Calculated properties

[r²SCAN+rVV10] a 5-atom Ag cluster on hydroxylated monoclinic HfO2(-111), with 2.3 terminal OH and 2.3 bridging OH per nm², lowest heaped or upright form: minimum intra-cluster Ag-Ag bond length = 2.62 Å, shortest interatomic distance to O in the surface = 2.25 Å, Bader charge transfer from the cluster to the support (positive when the cluster loses electrons) = 0.13 e, sum of the Hirshfeld spin moments of the cluster atoms = 0.5 μB, E_adh (vs. isolated cluster at its as-adsorbed geometry, positive if bound) = 3.09 eV